SG4 run on tetragonal SnGaYSi [P4/mmm], +3% biaxial strain in the (110) plane, other dimensions held finished: computed Eg = 0.0 eV
r2SCAN meta-GGA run on cubic Co7Zr [Fm-3m] finished: DOS near EF (about ±0.2 eV) = 0.474 states/eV per atom, spin polarization near the Fermi level = -66.75 %, Voigt–Reuss–Hill shear modulus = 85.00 GPa, Young's modulus (Voigt–Reuss–Hill average) = 218.8 GPa, elastic modulus C11 = 230.8 GPa, elastic modulus C12 = 141.8 GPa
PET-MAD-S 1.6 (machine-learned potential) run on tetragonal CdPdCs2Br6 [I4/mmm] finished: bulk modulus B = 16 GPa
rev-vdW-DF2 run on monoclinic Sn2ZrS4Se2 [C2/m] finished: volume per atom = 24 Å³/atom
r2SCAN meta-GGA run on rhombohedral AlIrFe6 [R-3m] finished: mass per unit volume = 9.226 g/cc, mean nearest-neighbour distance = 2.510 Å, unit-cell parameter a = 4.123 Å, unit-cell edge length c = 20.33 Å, Al-site bond length averaged over the 8 nearest neighbours = 2.534 Å
DD-PBE0 run on tetragonal SiS2 [I-42d] finished: computed Eg = 4.7 eV
DFT (PBEsol) run on monoclinic RuY2LiO6 [C2/m] (remark: doubtful: the gap is so narrow that the bands may be crossed or inverted) finished: computed Eg = 0.1 eV
SevenNet-0 (machine-learned potential) run on rhombohedral Mn3W4 [R-3m] finished: lowest optical phonon frequency at Γ (imaginary shown as negative) = 59.12 1/cm
DFT (PBEsol) run on rhombohedral GaCr3Mn2S8 [R-3m] (remark: not the ground state) finished: unit-cell parameter a = 7.061 Å, unit-cell edge length c = 17.38 Å, mass per unit volume = 3.930 g/cc, mean nearest-neighbour distance = 2.357 Å
DFT-LDA run on monoclinic Sc3Te2S2 [C2/m] finished: DOS near EF (about ±0.2 eV) = 0.474 states/eV per atom
PET-OMat-S (machine-learned potential) run on alpha-MnSO4, -3.6% biaxial strain in the (001) plane (remark: without LO-TO splitting) finished: highest-frequency Γ mode without LO–TO splitting = 1181 1/cm
PET-OMat-S (machine-learned potential) run on trigonal Mg2V3HfC2 [P3m1] finished: elastic modulus C44 = 40.84 GPa, polycrystalline Poisson's ratio ν (Hill average) = 0.275, polycrystalline P-wave velocity = 5.462 km/s, transverse acoustic velocity vT in polycrystalline form = 3.045 km/s, elastic-constant Debye temperature TD = 412.3 K
HSE06 hybrid DFT run on Nb3Mo2VC2N4 [Cm] finished: computed Eg = 0.0 eV
DFT (PBEsol) run on orthorhombic YCd2SrTe4 [Imma], Imma order with 62% unlike pairs finished: volume per atom = 30 Å³/atom
SCAN run on cubic CoCs2F6 [Fm-3m] finished: net magnetization = 0.6 μB per atom
r2SCAN+D3(BJ) run on rhombohedral CB4Cl6O [R3m], +4.5% shear strain between [0001] and [11-20] finished: computed Eg (direct) = 4.544 eV
HSE06@PBE run on HfSi2O6 [C222], at 10 GPa finished: computed Eg (direct) = 6.867 eV
PET-OMat-S (machine-learned potential) run on V3PdCu [I4mm] finished: bulk modulus B = 176 GPa
DFT (PBEsol) run on trigonal MgPb5SeTe5 [P3m1] finished: conduction-band effective mass = 0.19 m₀
HSE06 hybrid DFT run on AuHgS [Cmcm] finished: computed Eg = 0.0 eV
DFT (PBEsol) run on tetragonal Cu2BaAs2 [P4/nmm] (remark: doubtful) finished: DOS near EF (about ±0.2 eV) = 0.381 states/eV per atom
DFT (PBEsol) run on tetragonal Mo5Ta2 [I4/mmm] finished: DOS near EF (about ±0.2 eV) = 0.505 states/eV per atom, Voigt–Reuss–Hill shear modulus = 113.4 GPa, Young's modulus (Voigt–Reuss–Hill average) = 297.3 GPa, elastic modulus C11 = 455.4 GPa, elastic modulus C12 = 165.5 GPa, elastic modulus C13 = 164.8 GPa
r2SCAN+D3(BJ) run on CS2 [P42/mnm] (remark: doubtful: two programs disagree under rVV10) finished: polycrystalline Poisson's ratio ν (Hill average) = 0.332
TM run on Zr5In2Ge [I4/mmm] finished: DOS near EF (about ±0.2 eV) = 0.850 states/eV per atom